Calculated properties

AgFeAs in P4/nmm, (001) surface, 18.0 Å film by r2SCAN (remark: doubtful: it includes the strain energy of another functional's geometry) -> surface energy 0.83 J/m2
AlAs3Ga2 in P1, neutral Ga vacancy (V_Ga) (site 2 of 4), 24-atom cell, from the pure elements by PBEsol (remark: doubtful) -> formation energy 3.27 eV
Si3GeC4 in P-43m by PBE -> bulk modulus 202 GPa
BaFe2PAs in I4mm by PET-OMat-S (machine-learned potential) -> formation energy -0.67 eV/atom
β-lead monoxide, In on the Pb site (In_Pb), 1 in 16 by rVV10 -> substitution energy 0.62 eV
AlGaPSb in R3m by PET-MAD-S 1.6+D3(BJ) (machine-learned potential) -> formation energy -0.36 eV/atom
Ni2SiTeY2 in R3m, Hf on the Y site (Hf_Y) (site 1 of 2), 1 in 8 by LDA -> substitution energy 0.54 eV
GeSi7 in Amm2, neutral Si vacancy (site 1 of 5), 32-atom cell by PBEsol -> mean outward shift of the defect site's first shell of neighbours -0.572 Å, largest shift of a host atom 2.048 Å
BC2Hg3Ru9 in P-3m1 by AM05 -> density of states within about 0.4 eV of the Fermi level 1.209 states/eV per atom, largest spin moment on one atom 0.001 μB
O2PbSn in P4/nmm, 2D sheet, 3 layers by PBE+D3(BJ) (remark: doubtful) -> ionization energy 3.44 eV
PdRuIrNiSi8 in P2/m by r2SCAN -> density 6.410 g/cm³, mean distance to the nearest neighbour 2.389 Å, lattice constant a 6.912 Å, lattice constant b 3.912 Å, lattice constant c 7.006 Å, β of the conventional cell 110.9 °
SnTe2 in I41/amd by r2SCAN+SOC -> density of states within about 0.4 eV of the Fermi level 0.535 states/eV per atom